Computed values

## YBa$_{2}$SbO$_{6}$ (R$\bar{3}$, No. 148)
PBEsol0 results
calculated E$_{g}$ (direct): 6.433 eV

## MgCd2S3 (P3m1)
DFT-HSE06 results
calculated E$_{g}$ (direct): 2.530 eV